Simulation summary

crystal, system, functional, remark, result
bare α-Al2O3(0001), "O atom (bonded to H and C, and to Al of the surface) of intact adsorbed iPrOH, coverage 0.73 per nm²", r²SCAN+rVV10, -, O-H bond distance 0.97 angstrom; O-C bond distance 1.48 angstrom; adsorbate–surface O–Al bond length 1.89 angstrom; height h above the top non-H atom of the adsorbate-free slab 2.2 angstrom
α-cristobalite SiO2(101) with 4.9 single silanols per nm², "surface O atom (bonded to H and Si, and to Hf of the adsorbate; 0.2 Å below the adsorbate-free surface's top heavy atom) beside the adsorbed product of the step Al-O-H* + HfCl4 → Al-O-HfCl3* + HCl (earlier: AlMe3 monomer binds at O-H and loses Me as CH4, then H2O replaces the grafted group's Me with OH, releasing CH4 (twice)), coverage 0.61 per nm²", r²SCAN+rVV10, the product may have lower forms, O-H bond distance 0.98 angstrom; O-Si bond distance 1.70 angstrom; r(O_surf–Hf_ads) 2.29 angstrom
amorphous HfO2 with 6.7 OH per nm², "surface O atom (bonded to H and Hf, and to Al of the adsorbate; donating an H bond to O; 1.1 Å below the adsorbate-free surface's top heavy atom) beside intact adsorbed AlMe2Cl, coverage 0.84 per nm²", r²SCAN+rVV10, "one small patch, and a learned potential made the glass", O-H bond distance 1.00 angstrom; O-Hf bond distance 2.09 angstrom; r(O_surf–Al_ads) 1.83 angstrom; hydrogen-bond distance from the donated H to the O acceptor 1.72 angstrom